Calculated properties

Crystal, Space group, System, Functional, Remark, Result
baddeleyite-type HfO2, -, "Ca–N complex (Ca_{Hf}–N_{O}), charge +3, on the O site with 3 Hf at 2.04 to 2.14 Å, atom: Ca with 6 O at 2.17 to 2.43 Å, part of the defect", PBEsol ΔSCF on r2SCAN geometries, "such values missed their lab check, which had only other elements", ΔEB(Ca 2p) relative to Ca_Hf (q = -2) 1.76 eV
wurtzite AlN, P63mc, "Ca on Al's site next to a vacancy of N, charge +2, atom: Ca with 4 N at 2.21 to 2.86 Å, part of the defect", r2SCAN ΔSCF, "such values missed their lab check, which had only other elements", ΔEB(Ca 2p) relative to Ca_Al (q = -1) 2.84 eV; Ca 2p initial-state CLS vs. Ca_Al (q = -1) 3.05 eV; final-state contribution to the Ca 2p core-level shift relative to Ca on the Al site in charge state -1 -0.21 eV